Calculated properties

Task: estimate the DFT-PBEsol result for wurtzite-structure Al₀.₇₅Sc₀.₂₅N with 6.25% cation-site occupancy by silicon and 2.08% charge-compensating metal-site vacancies (film orientation (0001), -1% biaxial strain, single quasi-random Al₃₂Sc₁₂Si₃N₄₈ supercell, mono-domain) (remark: not checked against measurements).
Answer: piezoelectric constant e33 2.04 C/m², piezoelectric constant e31 -0.64 C/m², piezoelectric constant e15 -0.37 C/m² and piezoelectric modulus e31,f of a laterally clamped film -1.65 C/m²

Task: estimate the r2SCAN+rVV10 result for Pca2_1 HfO₂:Ce (12.5% of cation sites) with the dopants placed in successive adjacent cation planes perpendicular to the polar phase's c axis (at zero stress, Hf₂₈Ce₄O₆₄ supercell without domain walls, tensor axes: 1 long axis, 3 along P (P = 0 in fluorite)) (remark: not checked against measurements).
Answer: piezoelectric constant e33 -1.54 C/m², piezoelectric constant e31 -1.49 C/m², piezoelectric constant e32 -1.56 C/m², piezoelectric constant e15 -0.15 C/m² and piezoelectric constant e24 0.60 C/m²

Q: What does r2SCAN+rVV10 give for wurtzite GaN with 33.3% Y on the cation sublattice (0 GPa, Ga₃₂Y₁₆N₄₈ quasirandom supercell, single configuration, one polar domain) (remark: not checked against measurements)?
A: The piezoelectric constant e33 is 1.88 C/m², the piezoelectric constant e31 is -0.71 C/m², the piezoelectric constant e15 is -0.39 C/m² and the piezoelectric modulus e31,f of a laterally clamped film is -1.74 C/m².

Task: estimate the r2SCAN+rVV10 result for polar orthorhombic (Pca21) HfO2 with In on 6.25% of the cation sites and Nb on 6.25% of the cation sites (stress-free, one quasi-random Hf28In2Nb2O64 cell, single domain, axis 1 the long one and 3 along the polarization as counted from fluorite) (remark: not checked against measurements).
Answer: piezoelectric constant e33 -1.43 C/m², piezoelectric constant e31 -1.87 C/m², piezoelectric constant e32 -1.49 C/m², piezoelectric constant e15 -0.27 C/m² and piezoelectric constant e24 0.66 C/m²

Task: estimate the DFT (LDA) result for wurtzite GaN with 41.7% Sc on the cation sublattice (film orientation (0001), +3% biaxial strain, single quasi-random Ga₂₈Sc₂₀N₄₈ supercell, mono-domain) (remark: not checked against measurements).
Answer: piezoelectric constant e33 3.63 C/m², piezoelectric constant e31 -0.57 C/m², piezoelectric constant e15 -0.12 C/m² and piezoelectric modulus e31,f of a laterally clamped film -3.97 C/m²

Q: What does DFT (LDA) give for wurtzite Al0.75Sc0.25N with O on 6.25% of the anion sites and compensating vacancies on 2.08% of the cation sites ((0001) film at +1% biaxial strain, one quasi-random Al35Sc12N45O3 cell, single domain) (remark: not checked against measurements)?
A: The piezoelectric constant e33 is 2.55 C/m², the piezoelectric constant e31 is -0.68 C/m², the piezoelectric constant e15 is -0.23 C/m² and the piezoelectric modulus e31,f of a laterally clamped film is -2.21 C/m².

Q: What does r2SCAN+rVV10 give for polar orthorhombic (Pca21) Hf0.5Zr0.5O2 with La on 6.25% of the cation sites and F on 3.12% of the anion sites (stress-free, one quasi-random Hf15Zr15La2O62F2 cell, single domain, axis 1 the long one and 3 along the polarization as counted from fluorite) (remark: not checked against measurements)?
A: The piezoelectric constant e33 is -1.55 C/m², the piezoelectric constant e31 is -1.69 C/m², the piezoelectric constant e32 is -1.49 C/m², the piezoelectric constant e15 is -0.25 C/m² and the piezoelectric constant e24 is 0.72 C/m².

Q: What does DFT-HSE06 give for w-GaN with 50% Sc on the cation sublattice, ordered as complete columns parallel to c (monodomain state, Ga₂₄Sc₂₄N₄₈ cell at its equilibrium lattice parameters) (remark: not checked against measurements)?
A: The piezoelectric constant e33 is 2.19 C/m², the piezoelectric constant e31 is -0.55 C/m², the piezoelectric constant e15 is -0.19 C/m² and the piezoelectric modulus e31,f of a laterally clamped film is -2.05 C/m².

Q: What does DFT-HSE06 give for wurtzite-structure Zn₀.₆₇Mg₀.₃₃O with 12.5% cation-site occupancy by gallium and 6.25% charge-compensating metal-site vacancies (0 GPa, Zn₂₃Mg₁₆Ga₆O₄₈ quasirandom supercell, single configuration, one polar domain) (remark: not checked against measurements)?
A: The piezoelectric constant e33 is 1.52 C/m², the piezoelectric constant e31 is -0.57 C/m², the piezoelectric constant e15 is -0.37 C/m² and the piezoelectric modulus e31,f of a laterally clamped film is -1.47 C/m².

Task: estimate the DFT (LDA) result for wurtzite AlN with 4.17% Nd on the cation sublattice (0 GPa, Al₄₆Nd₂N₄₈ quasirandom supercell, single configuration, one polar domain) (remark: not checked against measurements).
Answer: piezoelectric constant e33 1.67 C/m², piezoelectric constant e31 -0.65 C/m², piezoelectric constant e15 -0.42 C/m² and piezoelectric modulus e31,f of a laterally clamped film -1.20 C/m²

Task: estimate the DFT-r2SCAN result for wurtzite GaN with 25% La on the cation sublattice (0 GPa, Ga₃₆La₁₂N₄₈ quasirandom supercell, single configuration, one polar domain) (remark: not checked against measurements).
Answer: piezoelectric constant e33 0.94 C/m², piezoelectric constant e31 -0.68 C/m², piezoelectric constant e15 -0.51 C/m² and piezoelectric modulus e31,f of a laterally clamped film -1.06 C/m²

Task: estimate the r2SCAN+rVV10 result for w-BeO (stress-free, single domain) (remark: not checked against measurements).
Answer: piezoelectric constant e33 0.28 C/m², piezoelectric constant e31 -0.18 C/m², piezoelectric constant e15 -0.06 C/m² and piezoelectric modulus e31,f of a laterally clamped film -0.23 C/m²

Q: What does DFT-r2SCAN give for ZrO₂:Si (Pca2₁, Si on 6.25% of cation sites) (Zr₃₀Si₂O₆₄ SQS (one configuration), (001) film, in-plane strain -2% biaxial, single domain, long axis labelled 1, polarization axis labelled 3 with its sense taken from the fluorite parent) (remark: not checked against measurements; functionals disagree widely)?
A: The piezoelectric constant e33 is -1.01 C/m².

Q: What does DFT-r2SCAN give for w-GaN with Ca at 6.25% of the metal sites and charge-balancing vacancies at 2.08% of the N sites (0 GPa, Ga₄₅Ca₃N₄₇ quasirandom supercell, single configuration, one polar domain) (remark: not checked against measurements)?
A: The piezoelectric constant e33 is 0.99 C/m², the piezoelectric constant e31 is -0.39 C/m², the piezoelectric constant e15 is -0.28 C/m² and the piezoelectric modulus e31,f of a laterally clamped film is -0.67 C/m².

Task: estimate the DFT-HSE06 result for ZrO₂ (polar orthorhombic, No. 29) doped with Lu and Ta on 12.5% and 12.5% of the cation sites respectively (stress-free, one Zr₂₄Lu₄Ta₄O₆₄ SQS, monodomain, 1 = long axis, 3 = polarization direction with fluorite as the nonpolar reference) (remark: not checked against measurements).
Answer: piezoelectric constant e33 -1.52 C/m², piezoelectric constant e31 -2.44 C/m², piezoelectric constant e32 -1.82 C/m², piezoelectric constant e15 -0.39 C/m² and piezoelectric constant e24 0.63 C/m²

Task: estimate the r2SCAN+rVV10 result for wurtzite GaN with 25% Lu on the cation sublattice (0 GPa, Ga₃₆Lu₁₂N₄₈ quasirandom supercell, single configuration, one polar domain) (remark: not checked against measurements).
Answer: piezoelectric constant e33 1.53 C/m², piezoelectric constant e31 -0.56 C/m², piezoelectric constant e15 -0.29 C/m² and piezoelectric modulus e31,f of a laterally clamped film -1.26 C/m²

Task: estimate the DFT-PBEsol result for Pca2₁ Hf₀.₅Zr₀.₅O₂ with 3.12% Mg on cation sites, compensated by vacancies on 1.56% of O sites (Zr₁₆Hf₁₅MgO₆₃ SQS (one configuration), (001) film, in-plane strain +1% biaxial, single domain, long axis labelled 1, polarization axis labelled 3 with its sense taken from the fluorite parent) (remark: not checked against measurements).
Answer: piezoelectric constant e33 -1.59 C/m², piezoelectric constant e31 -1.94 C/m², piezoelectric constant e32 -1.63 C/m², piezoelectric constant e15 -0.36 C/m² and piezoelectric constant e24 0.62 C/m²

Task: estimate the DFT (LDA) result for wurtzite AlN with 16.7% Y on the cation sublattice (film orientation (0001), 0% biaxial strain, single quasi-random Al₄₀Y₈N₄₈ supercell, mono-domain) (remark: not checked against measurements).
Answer: piezoelectric constant e33 1.98 C/m², piezoelectric constant e31 -0.81 C/m², piezoelectric constant e15 -0.43 C/m² and piezoelectric modulus e31,f of a laterally clamped film -1.69 C/m²

Q: What does DFT-HSE06 give for wurtzite GaN with Sr on 8.33% of the cation sites and Ti on 8.33% of the cation sites (stress-free, one quasi-random Ga40Sr4Ti4N48 cell, single domain) (remark: not checked against measurements)?
A: The piezoelectric constant e33 is 0.82 C/m², the piezoelectric constant e31 is -0.29 C/m², the piezoelectric constant e15 is -0.29 C/m² and the piezoelectric modulus e31,f of a laterally clamped film is -0.56 C/m².

Q: What does DFT-r2SCAN give for wurtzite Al₀.₇₅Sc₀.₂₅N with 8.33% Y on the cation sublattice (film orientation (0001), 0% biaxial strain, single quasi-random Al₃₂Sc₁₂Y₄N₄₈ supercell, mono-domain) (remark: not checked against measurements)?
A: The piezoelectric constant e33 is 2.31 C/m², the piezoelectric constant e31 is -0.71 C/m², the piezoelectric constant e15 is -0.29 C/m² and the piezoelectric modulus e31,f of a laterally clamped film is -2.00 C/m².

Q: What does DFT-PBEsol give for Pca2₁ ZrO₂ with 9.38% Ca on cation sites, compensated by vacancies on 4.69% of O sites (stress-free, one Zr₂₉Ca₃O₆₁ SQS, monodomain, 1 = long axis, 3 = polarization direction with fluorite as the nonpolar reference) (remark: not checked against measurements; the polar phase is strongly distorted; functionals disagree widely)?
A: The piezoelectric constant e33 is -0.77 C/m².

Q: What does DFT-PBEsol give for ZrO₂:Ce (Pca2₁, Ce on 12.5% of cation sites) (Zr₂₈Ce₄O₆₄ SQS (one configuration), (111) film, in-plane strain -2% biaxial, single domain, long axis labelled 1, polarization axis labelled 3 with its sense taken from the fluorite parent) (remark: not checked against measurements)?
A: The piezoelectric constant e33 is -2.25 C/m², the piezoelectric constant e31 is -0.78 C/m², the piezoelectric constant e32 is -1.82 C/m², the piezoelectric constant e15 is -0.02 C/m² and the piezoelectric constant e24 is 0.93 C/m².

Q: What does r2SCAN+rVV10 give for wurtzite AlN with 50% Sc on the cation sublattice (film orientation (0001), -1% biaxial strain, single quasi-random Al₂₄Sc₂₄N₄₈ supercell, mono-domain) (remark: not checked against measurements)?
A: The piezoelectric constant e33 is 3.35 C/m², the piezoelectric constant e31 is -0.87 C/m², the piezoelectric constant e15 is -0.18 C/m² and the piezoelectric modulus e31,f of a laterally clamped film is -4.30 C/m².

Q: What does r2SCAN+rVV10 give for wurtzite GaN co-doped with Zn (8.33% of cation sites) and Hf (8.33% of cation sites) (0 GPa, Ga₄₀Zn₄Hf₄N₄₈ quasirandom supercell, single configuration, one polar domain) (remark: not checked against measurements)?
A: The piezoelectric constant e33 is 1.19 C/m², the piezoelectric constant e31 is -0.51 C/m², the piezoelectric constant e15 is -0.29 C/m² and the piezoelectric modulus e31,f of a laterally clamped film is -0.89 C/m².

Task: estimate the DFT (LDA) result for Gd–Ge co-doped polar o-phase HfO₂ (Pca2_1) with Gd on 12.5% and Ge on 6.25% of cation sites, compensated by vacancies on 3.12% of O sites (stress-free, one Hf₂₆Gd₄Ge₂O₆₂ SQS, monodomain, 1 = long axis, 3 = polarization direction with fluorite as the nonpolar reference) (remark: not checked against measurements).
Answer: piezoelectric constant e33 -0.79 C/m², piezoelectric constant e31 0.17 C/m², piezoelectric constant e32 -0.77 C/m², piezoelectric constant e15 0.83 C/m² and piezoelectric constant e24 1.10 C/m²

Q: What does DFT-r2SCAN give for wurtzite Al₀.₇₅Sc₀.₂₅N with Hf on 8.33% of the cation sites and C on 8.33% of the anion sites (0 GPa, Al₃₂Sc₁₂Hf₄C₄N₄₄ quasirandom supercell, single configuration, one polar domain) (remark: not checked against measurements)?
A: The piezoelectric constant e33 is 2.50 C/m², the piezoelectric constant e31 is -0.72 C/m², the piezoelectric constant e15 is -0.21 C/m² and the piezoelectric modulus e31,f of a laterally clamped film is -2.11 C/m².

Q: What does DFT-PBEsol give for polar orthorhombic (Pca21) HfO2 with Er on 6.25% of the cation sites and compensating vacancies on 1.56% of the O sites ((111) film at 0% biaxial strain, one quasi-random Hf30Er2O63 cell, single domain, axis 1 the long one and 3 along the polarization as counted from fluorite) (remark: not checked against measurements)?
A: The piezoelectric constant e33 is -1.19 C/m², the piezoelectric constant e31 is -1.29 C/m², the piezoelectric constant e32 is -1.30 C/m², the piezoelectric constant e15 is -0.18 C/m² and the piezoelectric constant e24 is 0.66 C/m².

Task: estimate the r2SCAN+rVV10 result for wurtzite AlN with 8.33% Lu on the cation sublattice (0 GPa, Al₄₄Lu₄N₄₈ quasirandom supercell, single configuration, one polar domain) (remark: not checked against measurements).
Answer: piezoelectric constant e33 1.71 C/m², piezoelectric constant e31 -0.65 C/m², piezoelectric constant e15 -0.31 C/m² and piezoelectric modulus e31,f of a laterally clamped film -1.25 C/m²

Q: What does DFT-HSE06 give for wurtzite AlN with Be on 16.7% of the cation sites and Ti on 16.7% of the cation sites (stress-free, one quasi-random Al32Be8Ti8N48 cell, single domain) (remark: not checked against measurements)?
A: The piezoelectric constant e33 is 2.33 C/m², the piezoelectric constant e31 is -0.43 C/m², the piezoelectric constant e15 is -0.08 C/m² and the piezoelectric modulus e31,f of a laterally clamped film is -1.53 C/m².

Q: What does DFT-PBEsol give for HfO₂:Sn (Pca2₁, Sn on 6.25% of cation sites) (stress-free, one Hf₃₀Sn₂O₆₄ SQS, monodomain, 1 = long axis, 3 = polarization direction with fluorite as the nonpolar reference) (remark: not checked against measurements)?
A: The piezoelectric constant e33 is -1.53 C/m², the piezoelectric constant e31 is -1.94 C/m², the piezoelectric constant e32 is -1.50 C/m², the piezoelectric constant e15 is -0.30 C/m² and the piezoelectric constant e24 is 0.60 C/m².

Task: estimate the DFT (LDA) result for wurtzite GaN with 50% Y on the cation sublattice (0 GPa, Ga₂₄Y₂₄N₄₈ quasirandom supercell, single configuration, one polar domain) (remark: not checked against measurements).
Answer: piezoelectric constant e33 2.69 C/m², piezoelectric constant e31 -0.71 C/m², piezoelectric constant e15 -0.23 C/m² and piezoelectric modulus e31,f of a laterally clamped film -2.65 C/m²

Task: estimate the DFT (LDA) result for Pca2₁ ZrO₂ with 6.25% La on cation sites, compensated by vacancies on 1.56% of O sites (Zr₃₀La₂O₆₃ SQS (one configuration), (001) film, in-plane strain +3% biaxial, single domain, long axis labelled 1, polarization axis labelled 3 with its sense taken from the fluorite parent) (remark: not checked against measurements).
Answer: piezoelectric constant e33 -2.54 C/m², piezoelectric constant e31 -3.01 C/m², piezoelectric constant e32 -2.26 C/m², piezoelectric constant e15 -0.65 C/m² and piezoelectric constant e24 0.44 C/m²